First-principles data

orthorhombic AlMoO8Sr4 (space group Cmmm, orthorhombic), neutral V(O) defect (next to 1 Al), 28 atoms/cell
functional: PBEsol+DMFT
largest lasting moment of a d shell in the paramagnet: 1.752 μB
largest instantaneous moment of a d shell: 2.126 μB

(001) orthorhombic FH3K2Mg surface (space group Immm, orthorhombic), 13.3 Å thick layer
functional: PBEsol
electron affinity: 0.61 eV

cubic InLiNbRh (space group F-43m, cubic)
functional: BLYP
remark: doubtful
hole mass (harmonic mean over directions): 0.261 m_e

rhombohedral HgS3TeZn3 (space group R3m, rhombohedral), neutral V(S) defect (site 1 of 3), 32 atoms/cell
functional: HSE06
calculated gap between filled and empty levels: 0.000 eV

orthorhombic CuHfKS3 (space group Cmcm, orthorhombic), neutral Hf(Cu) defect, 36-atom supercell, elemental reference states
functional: r2SCAN+rVV10
formation energy: 0.79 eV

(100) tetragonal Sb5Sc4Ti surface (space group I4/mmm, tetragonal), 8.1 Å thick layer
functional: WC
work function: 3.95 eV

monoclinic O6PbSnSr2 (space group P21/c, monoclinic)
functional: HSE06
shortest distance between two atoms: 2.064 Å

(110) orthorhombic CsPSSe2 surface (space group Immm, orthorhombic), 11.4 Å thick layer
functional: SevenNet-0 (machine-learned potential)
surface energy: 0.03 J/m²

rhombohedral Cl6KNa2Y (space group R3, rhombohedral)
functional: SCAN
calculated band gap: 5.97 eV

rhombohedral IO3Tl (space group R3m, rhombohedral), neutral V(I) defect, 45 atoms/cell
functional: HSE06
calculated gap between filled and empty levels: 2.103 eV
net spin moment of the cell: 1 μB
largest spin moment on one atom: 0.354 μB

(110) cubic AgMgP surface (space group F-43m, cubic), 8.6 Å thick layer
functional: HSE12s
ionization energy: 4.41 eV

(100) tetragonal Br4Cs2I2Tc surface (space group I4/mmm, tetragonal), 3.9 Å thick layer
functional: HISS
work function: 6.14 eV

La4YIn5 (space group P4/mmm), (110) surface, 5.4 Å film
functional: HSE06
remark: doubtful: it includes the strain energy of another functional's geometry
surface energy: 0.82 J/m²

rhombohedral Bi2PtSe (space group R-3m, rhombohedral), Cl(Se) defect, 1-in-7 replacement
functional: r2SCAN
lattice constant a: 4.023 Å
lattice constant c: 21.85 Å
mean distance from the doped site to its 6 nearest neighbours: 3.196 Å
change in volume per atom: 0.464 %

(010) orthorhombic Nb2Ta surface (space group Cmmm, orthorhombic), 20.8 Å thick layer
functional: PET-MAD-S 1.6 (machine-learned potential)
surface energy: 2.37 J/m²

orthorhombic B4MnY (space group Pbam, orthorhombic)
functional: r2SCAN
density of states within about 0.4 eV of the Fermi level: 0.234 states/eV per atom
spin polarisation near the Fermi level: 20.85 %
largest spin moment on one atom: 2.059 μB

RuCoCu2 (space group P4/mmm), Ag substituting for Ru, 1 in 9
functional: r2SCAN
remark: doubtful
net spin moment of the cell: 25.68 μB

(100) tetragonal Hf2Ir2La surface (space group I4/mmm, tetragonal), 4.5 Å thick layer
functional: vdW-DF
calculated band gap: 0.00 eV

HfZrTi2S4Se4 (space group C2/m)
functional: vdW-DF-cx
remark: doubtful: it includes the strain energy of another functional's geometry
energy of mixing from ZrTiS2Se2 and HfTiS2Se2 in the P2/m structure: 0.182 meV/atom

monoclinic SeSn (space group P21/m, monoclinic)
functional: HISS
electron effective mass: 0.18 electron masses

hexagonal MgS3Zn2 (space group P63mc, hexagonal), neutral V(Zn) defect (site 2 of 2), 36-atom supercell, elemental reference states
functional: PBEsol
remark: doubtful
formation energy: 4.42 eV

La3Au3Zn8 (space group P-1)
functional: SG4
density of states within about 0.4 eV of the Fermi level: 0.530 states/eV per atom

(11-20) trigonal BaFeO6Te surface (space group P312, trigonal), 10.2 Å thick layer
functional: PBEsol
magnetic moment: 0.44 μB per atom

orthorhombic P5Sc4Ta (space group Immm, orthorhombic)
functional: LDA
remark: doubtful: it includes the strain energy of another functional's geometry
formation energy: -1.43 eV per atom

reidite (ZrSiO4) (space group I41/a), Sn substituting for Si, 1 in 4
functional: HSE06
lattice constant a: 4.837 Å
lattice constant c: 10.50 Å
mean distance from the doped site to its 4 nearest neighbours: 1.928 Å
change in volume per atom: 4.704 %

CsRb2OsO4 (space group I-4m2), Ru substituting for Os, 1 in 4
functional: PBEsol
substitution energy: 0.84 eV

monoclinic Al2AsGa4Sb5 (space group C2, monoclinic)
functional: HSE06
volume: 27.9 Å³ per atom

orthorhombic CoNiRu2 (space group Pmmm, orthorhombic)
functional: PBEsol
calculated band gap: 0.00 eV

(010) orthorhombic AlGa2Mg3 surface (space group Ibam, orthorhombic), 14.2 Å thick layer
functional: PBEsol
remark: doubtful
work function: 3.55 eV

(010) orthorhombic Al2Ba3GeSi surface (space group Imm2, orthorhombic), 12.5 Å thick layer
functional: HISS
density of states within about 0.2 eV of the Fermi level: 0.468 states/eV per atom

orthorhombic Ge2Si3Sn3 (space group Pmm2, orthorhombic), neutral Sn(Ge) defect (site 1 of 2), 32 atoms/cell
functional: HSE06
calculated gap between filled and empty levels: 0.181 eV

(10-10) rhombohedral FHK2 surface (space group R-3m, rhombohedral), 6.7 Å thick layer
functional: mBEEF
calculated band gap: 1.66 eV